Calculated properties

1. Ba<sub>2</sub>CdAs<sub>2</sub> (Ibam, orthorhombic): HSE calculated band gap 1.25 eV
2. MoTeSe (P-6m2, hexagonal): HSE calculated band gap 0.90 eV